Simulation summary

| formula | symmetry | case | observed | method | remark | E_surf [J m⁻²] |
|---|---|---|---|---|---|---|
| Pd1 Y3 | Pnma, No. 62 | (100)-oriented surface, film 3.5 angstroms in thickness | - | DFT-LDA | doubtful: it includes the strain energy of another functional's geometry | 1.6 |
| F5 K1 Zr1 | Immm, No. 71 | (100)-oriented surface, film 10.4 angstroms in thickness | - | DFT-LDA | doubtful: it includes the strain energy of another functional's geometry | 0.4 |
| Cu1 Ge1 Hf2 | P21/m, No. 11 | (010)-oriented surface, film 11.2 angstroms in thickness | - | HSE06 hybrid DFT | doubtful: it includes the strain energy of another functional's geometry | 2.0 |
| Mn1 Mo1 V2 | Fm-3m, No. 225 | (110)-oriented surface, film 6.2 angstroms in thickness | - | PET-OMat-S (machine-learned potential) | - | 2.8 |
| LaY5Al4 | P4/mmm | (110) surface, 5.0 Å film | - | DFT (PBEsol) | - | 1.1 |
| Co4 Fe5 Ge1 | C2/m, No. 12 | (100)-oriented surface, film 11.5 angstroms in thickness | - | PET-OMat-S (machine-learned potential) | - | 2.7 |
| Mo1 Si2 Ta3 | Fmm2, No. 42 | (110)-oriented surface, film 6.5 angstroms in thickness | - | DFT-LDA | doubtful: it includes the strain energy of another functional's geometry | 2.8 |
| Cs1 Fe2 Se3 | Cmcm, No. 63 | (110)-oriented surface, film 7.4 angstroms in thickness | - | DFT (PBEsol) | - | 0.1 |
| Au2 In1 La1 | P63/mmc, No. 194 | (10-10)-oriented surface, film 12.5 angstroms in thickness | - | HSE06 hybrid DFT | doubtful: it includes the strain energy of another functional's geometry | 1.1 |
| P1 Ru1 Sr1 | P4/nmm, No. 129 | (100)-oriented surface, film 6.0 angstroms in thickness | - | r2SCAN+SOC | - | 1.2 |
| WIr | P4/mmm | (110) surface, 9.7 Å film | - | DFT-LDA | doubtful: it includes the strain energy of another functional's geometry | 4.0 |
| Cr1 La1 O1 Se2 | C2/m, No. 12 | (010)-oriented surface, film 5.8 angstroms in thickness | - | DFT (PBEsol) | - | 1.1 |
| Ta5 W4 Zn1 | P4/mmm, No. 123 | (101)-oriented surface, film 12.7 angstroms in thickness | - | vdW-DF3-opt2 | doubtful: it includes the strain energy of another functional's geometry | 3.5 |
| Al2 Ga2 P1 Sb3 | Cm, No. 8 | (010)-oriented surface, film 8.4 angstroms in thickness | - | PET-MAD-S 1.6 (machine-learned potential) | - | 0.6 |
| Ba1 Si1 Sr1 | Pnma, No. 62 | (100)-oriented surface, film 16.8 angstroms in thickness | - | r2SCAN+SOC | doubtful: it includes the strain energy of another functional's geometry | 0.5 |
| Ag3 Ca1 Sr2 | P-3m1, No. 164 | (11-20)-oriented surface, film 8.0 angstroms in thickness | - | SOGGA | doubtful: it includes the strain energy of another functional's geometry | 0.6 |
| Se2 Te1 Zn3 | I-4m2, No. 119 | (100)-oriented surface, film 8.2 angstroms in thickness | - | DFT-LDA | doubtful: it includes the strain energy of another functional's geometry | 0.4 |
| gadolinium disulfide | P21/c, No. 14 | (001)-oriented surface, film 3.9 angstroms in thickness | - | PET-OMat-S+D3(BJ) (machine-learned potential) | - | 0.7 |
| Au1 Cu4 | I4/mmm, No. 139 | (110)-oriented surface, film 3.8 angstroms in thickness | Cu0.8Au0.2 (alloy): mean surface energy 1.16 J/m² (1123 K) | PET-MAD-S 1.6 (machine-learned potential) | - | 1.5 |
| Al4 Hf1 Ir5 | P4/mmm, No. 123 | (110)-oriented surface, film 4.2 angstroms in thickness | - | PET-OMat-S (machine-learned potential) | - | 2.1 |
| TaRhAl2 | P4/mmm | (110) surface, 12.4 Å film | - | HSE06 hybrid DFT | doubtful: it includes the strain energy of another functional's geometry | 2.2 |
| Mo1 N1 Nb1 | P4/nmm, No. 129 | (110)-oriented surface, film 8.7 angstroms in thickness | - | PET-OMAD-S (machine-learned potential) | - | 2.2 |
| Cd3 S2 Te1 | Fdd2, No. 43 | (010)-oriented surface, film 12.8 angstroms in thickness | - | Stillinger-Weber (force field) | - | 0.7 |
| Ga1 In2 P1 Sb2 | I-4m2, No. 119 | (100)-oriented surface, film 4.4 angstroms in thickness | - | DFT (PBEsol) | - | 0.4 |